Calculated properties

| crystal | symmetry | case | method | remark | result |
|---|---|---|---|---|---|
| O-deficient Sc-doped monoclinic ZrO2 (P21/c), 6.25% of cations replaced by Sc, 1.56% of O sites vacant to balance the dopant and 1.56% more vacant and uncompensated | - | zero pressure, one Zr30Sc2O62 SQS | r2SCAN+rVV10 | not checked against measurements | shortest pseudocubic lattice parameter 5.133 Å; intermediate pseudocubic lattice parameter 5.220 Å; longest pseudocubic axis 5.284 Å |
| Rh | No. 225 | free-standing 0.76 nm thick (100) film, 4 atomic planes, ordered array of 6.9 H adatoms per nm² on the upper surface | PBEsol on rescaled r2SCAN geometries | not checked against measurements | adsorption energy per H atom relative to ½ H2 (negative = bound, no ZPE) -0.75 eV |
| ordered Hf0.5Zr0.5O2 | No. 7 | (H_i + Al_Zr) complex, C1-symmetric defect in the -2 charge state, polar orthorhombic host with alternating hafnium and zirconium (001) planes | PBEsol at r2SCAN's lattice | - | H–Hf bond length at the defect (96-site supercell, single k-point) 2.014 Å |
| atomic carbon adsorbed on Al-terminated Al3Ta(110) | - | - | rev-vdW-DF2 | - | total net Bader charge summed over the adsorbate atoms -2.43 e; work function change upon adsorption at one adsorbate per 1.4 nm² 0.07 eV; highest harmonic vibrational frequency of the adsorbate 558 cm⁻¹ |
| gaseous Rh(C2H4)⁺ | - | triplet, cation of: (ethylene)rhodium | ωB97M-V//ωB97X-D3(BJ) | the singlet is spin-contaminated, so the true gap is probably about twice this | electronic energy of the singlet state with respect to the triplet state 0.30 eV |
| gaseous GaCl(OiPr) | - | name: chloro(isopropoxo)gallium | B2GP-PLYP-D3(BJ)//ωB97X-D3(BJ) | not checked against measurements | vertical ionization energy 8.41 eV; vertical first electron affinity 1.85 eV; adiabatic electron affinity (AEA) 2.67 eV; anion vertical electron detachment energy (VEDE) 3.29 eV |
| reaction Rh(acac)3* → Rh(acac)2* + acac* on Si-terminated MnP-type RhSi(011) (axes b < a < c) precovered with 2.5 N(CH3)2 per nm² | - | 1.58 nm² cell, acac: acetylacetonate | optB88-vdW//rev-vdW-DF2 | the same calculation in rev-vdW-DF2 missed its lab check on clean surfaces' barriers; a lower path may have been missed | activation energy from the adsorbed reactant 1.23 eV |
| α-AlF3(01-12) (CN = 5 site) | - | reaction Al* + PMe3(g) → Al(PMe3)* at a top Al atom (originally bonded to 5 F), 1.92 nm² supercell | ωB97M-V//r2SCAN+rVV10 | not checked against measurements | ΔE_uptake of the ligand -2.06 eV |